First-principles data

Crystal & Case & Theory & Remark & Total-energy change per oxygen atom of the bare film replaced by 2 Cl, with uptake of HCl and release of H2O (exothermic if negative) [eV] \\
\hline
free-standing (010) slab of polar orthorhombic (Pca21) HfO2 with 6 cation layers & polar axis c, with 1 × (O replaced by 2 Cl) on each face per 26 Å² cell & LDA on r2SCAN+rVV10 geometries & not checked against measurements; the bare film is only metastable & -1.730 \\